DFT results

formula; method; remark; 0 K thermochemical threshold energy [eV]
reaction AuF3(g) + e⁻ → AuF2(g) + F⁻(g); CCSD(T)//ωB97X-D3(BJ); not checked against measurements; -1.44